Calculated properties

Compound & Space group & Theory & Direction-averaged hole mass m$_{h}$ (harmonic mean) [m_0] \\
\hline
ordered GeS$_{0.25}$Se$_{0.75}$ & Pm & GLLB-SC & 0.607 \\